Computed values

PET-OMat-S+D3(BJ) (machine-learned potential) run on Ga4Al4Te3Se5 (P3m1), neutral Se vacancy (site 3 of 5), 48-atom cell, from the pure elements finished: defect formation energy = 3.70 eV
SevenNet-0 (machine-learned potential) run on Ti4MoCu3 (P4/mmm), neutral Mo vacancy, 32-atom cell, from the pure elements finished: defect formation energy = 1.50 eV
HSE06 hybrid DFT run on CsNaC2 (Pbcm), neutral hydrogen in an interstitial position, 32-atom supercell, elemental reference states (remark: doubtful: it includes the strain energy of another functional's geometry) finished: defect formation energy = 1.67 eV
MACE-MPA-0 (machine-learned potential) run on Ti3IrRhIn3 (P-6), neutral Rh-on-In antisite, 24-atom cell, from the pure elements finished: defect formation energy = -0.57 eV